Crystal  Space group  Functional  Result
IrFeCu2O4  P-3m1  r²SCAN+U  shear modulus 44.4 GPa; Young's modulus 123 GPa; Poisson ratio 0.38; density 7.67 g/cm³; hydrostatic bulk modulus 163 GPa; universal anisotropy index 1.9
Pd2Pt5Cu  I4/mmm  r²SCAN  mean interband ε2 from 800 to 2500 nm 73
BiSn2La  P4/mmm  r²SCAN+rVV10  resistivity times mean free path along worst axis 12.3 ×10⁻¹⁶ Ω m²
Ga4PdRu2  I4/mmm  r²SCAN  nearest neighbours (Pd–Ga) 2.58 Å; nearest neighbours (Ru–Ga) 2.58 Å
CaYRhAg  P4mm  r²SCAN  plasma frequency 4.97 eV; rms Fermi velocity 5.74 ×10⁵ m/s; resistivity times mean free path 12.6 ×10⁻¹⁶ Ω m²; lowest plasma frequency 4.72 eV; highest plasma frequency 5.43 eV; resistivity times mean free path along best axis 12.1 ×10⁻¹⁶ Ω m²
Co8NbZr3  R3m  r²SCAN  volume 13.7 Å³/atom
Ga4HgAs4S  R3m  r²SCAN  bulk over shear modulus 1.72; longitudinal sound speed 4.61 km/s; transverse sound speed 2.64 km/s; mean sound speed 2.93 km/s; Debye temperature 305 K; minimum lattice thermal conductivity 0.67 W/(m K)
Hf2Pd4ZnAl  P-3m1  r²SCAN  states at Fermi level with spin-orbit coupling 0.58 per eV per atom
Pd8YSr3  R3m  r²SCAN  mean Bader charge (Sr) 1.31 e; mean Bader charge (Y) 1.72 e; mean Bader charge (Pd) -0.71 e
Pd3NbMg2Sb3  Cc  r²SCAN+SOC  r2SCAN gap with the coupling 0.52 eV
Al3AgCa3Si2  P-62m  r²SCAN  electrons per atom (filled shells, Ag 4d) 9.7; band centre from the Fermi level (filled shells, Ag 4d) -5.80 eV; electrons per atom (filled shells, Al 3p) 2.5; band centre from the Fermi level (filled shells, Al 3p) -3.21 eV; electrons per atom (filled shells, Si 3p) 3.6; band centre from the Fermi level (filled shells, Si 3p) -2.53 eV
InNi5Te  P4/mmm  r²SCAN  permittivity at 633 nm (ε1) -11; permittivity at 633 nm (ε2) 16
CuAg2SbS4  I-42m  r²SCAN  shear modulus 17.7 GPa; Young's modulus 48.5 GPa; Poisson ratio 0.37; density 4.91 g/cm³; hydrostatic bulk modulus 61.0 GPa; universal anisotropy index 0.91
RbTiSe3  P-1  r²SCAN+rVV10  formation energy -1.27 eV/atom
C2H11N9O8  Cc  HSE06  calculated band gap 4.68 eV
TlLi4SbO6  C2/m  r²SCAN  electron effective mass 0.36 m_e
SnGa2V9  Pmmm  r²SCAN  magnetic moment 0.00 μB/atom
SrNiPtAl5  Imm2  r²SCAN  bulk modulus 86 GPa
CsRb2NpF6  C2/m  r²SCAN  nearest neighbours (Np–F) 2.31 Å; nearest neighbours (Rb–F) 2.78 Å; nearest neighbours (Cs–F) 2.90 Å
AgRbF4  I4/mcm  r²SCAN  electrons per atom (filled shells, Rb 4p) 6.0; band centre from the valence band top (filled shells, Rb 4p) -6.66 eV; electrons per atom (filled shells, Ag 4d) 8.9; band centre from the valence band top (filled shells, Ag 4d) -2.78 eV; electrons per atom (filled shells, F 2p) 5.6; band centre from the valence band top (filled shells, F 2p) -1.68 eV
ZnRu4Nb3  P4/mmm  r²SCAN  reflectance (450 nm) 58 %; reflectance (550 nm) 61 %; reflectance (633 nm) 57 %; reflectance (650 nm) 57 %
HoNiGa4  Cmcm  r²SCAN  elastic constant (C11) 175 GPa; elastic constant (C12) 50.3 GPa; elastic constant (C13) 83.5 GPa; elastic constant (C22) 195 GPa; elastic constant (C23) 59.6 GPa; elastic constant (C33) 151 GPa
Zn3Hf3C  Fd-3m  r²SCAN  electrons per atom (filled shells, Hf 5d) 3.2; band centre from the Fermi level (filled shells, Hf 5d) -2.51 eV; electrons per atom (filled shells, Zn 3d) 9.9; band centre from the Fermi level (filled shells, Zn 3d) -7.48 eV; electrons per atom (filled shells, C 2p) 3.4; band centre from the Fermi level (filled shells, C 2p) -3.65 eV
Ga2BaSi2O8  P21/c  r²SCAN  electron density of states mass 0.47 m_e; effective density of conduction states at 300 K 8e+18 per cm³; distance to the next conduction band 1.53 eV; hole mass 20 m_e; hole density of states mass 18 m_e; effective density of valence states at 300 K 1.9e+21 per cm³
Zr5ZnSb3  P63/mcm  r²SCAN  absorption of a small sphere in water (400 to 700 nm) 16 μm²/μm³; absorption of a small sphere in water (700 to 1350 nm) 5.0 μm²/μm³
TcSr2LiH6  P-3m1  r²SCAN  mean Bader basin volume (Li) 3.1 Å³; mean Bader basin volume (Sr) 19.5 Å³; mean Bader basin volume (Tc) 18.1 Å³; mean Bader basin volume (H) 10.0 Å³
K2SiO2(NH2)2  P21/c  r²SCAN shifted to the HSE06 gap  onset of direct absorption at 1 per μm 6.28 eV; calculated onset above band gap 0.61 eV; onset of direct absorption at 10 per μm 7.08 eV; direct absorption at 589 nm 0.00 per μm; efficiency of an ideal solar cell 0.5 μm thick by direct absorption 0.0 %
Eu2CuO4  I4/mmm  r²SCAN  elastic constant (C11) 287 GPa; elastic constant (C12) 156 GPa; elastic constant (C13) 61.5 GPa; elastic constant (C33) 237 GPa; elastic constant (C44) 43.8 GPa; elastic constant (C66) 132 GPa
Cu4Ti2Sc  I4/mmm  r²SCAN  electrons per atom (filled shells, Sc 3d) 2.1; band centre from the Fermi level (filled shells, Sc 3d) -2.13 eV; electrons per atom (filled shells, Ti 3d) 3.0; band centre from the Fermi level (filled shells, Ti 3d) -1.39 eV; electrons per atom (filled shells, Cu 3d) 9.7; band centre from the Fermi level (filled shells, Cu 3d) -3.36 eV
Ni2SiP  P21/c  r²SCAN  states at the Fermi level 0.41 per eV per atom
Pd6AgAu5  P2/m  r²SCAN  resistivity times mean free path along worst axis 13.6 ×10⁻¹⁶ Ω m²
TiHf2N2  C2/m  r²SCAN  resistivity times mean free path along worst axis 27.9 ×10⁻¹⁶ Ω m²